Calculated properties

compound & space group & functional & result \\
\hline
Fe4CrTa & No. 164 & DFT-r2SCAN & EFG tensor eigenvalue V$_{zz}$ for Ta 7.01 ×10²¹ V/m²; η$_{Q}$(Ta) 0.00; unsigned quadrupole coupling constant (QCC) of Ta 537 MHz; maximum tantalum nuclear quadrupole resonance (NQR) frequency 115 MHz; EFG tensor eigenvalue V$_{zz}$ for Cr -1.05 ×10²¹ V/m²; η$_{Q}$(Cr) 0.00 \\
Cs$_{2}$Mg(SCN)$_{4}$·2H$_{2}$O & C2/c & r2SCAN+rVV10 & stiffness coefficient c$_{44}$ 5.9 GPa; stiffness coefficient c$_{55}$ 12.5 GPa; stiffness coefficient c$_{66}$ 5.3 GPa; stiffness coefficient c$_{15}$ 6.0 GPa; stiffness coefficient c$_{25}$ -0.9 GPa; stiffness coefficient c$_{35}$ -3.2 GPa \\
CaRuB & P-6m2 & DFT-r2SCAN & mean atomic volume 16.4 Å3/atom \\
Ba13Bi11O36 & P-1 & DFT-r2SCAN & D(E$_{F}$) with spin-orbit interaction 0.13 per eV per atom \\